Calculated properties

According to PBEsol, the (10-10) surface of iron monoselenide (FeSe) (space group No. 194) (12.9 Å film) has a density of states within about 0.2 eV of the Fermi level of 1.116 states/eV per atom, a spin polarisation near the Fermi level of -37.08 % and a largest spin moment on one atom of 2.193 μB.